According to HSE06+D3, C2N2Te2 (space group P212121) (at 2 GPa) (remark: doubtful: two programs disagree under rev-vdW-DF2) has a hole conductivity effective mass (directional harmonic mean) of 2.170 m₀.
According to revM11, Sc2S3 (space group R-3m) has a lowest photon energy hν with α ≥ 10 μm⁻¹ of 8.669 eV, a reflectivity R(λ = 589 nm) of 10.97 %, a n at 589 nm of 1.991, a 589 nm extinction coefficient of 0.000, a n at 193 nm of 2.275 and a 193 nm extinction coefficient of 0.000.
According to r2SCAN meta-GGA, CdAlF5 (space group No. 71) has a calculated band gap of 5.56 eV.
According to r2SCAN meta-GGA, InAl2P3 (space group C2/m) (remark: doubtful) has an electron effective mass of 0.24 m₀.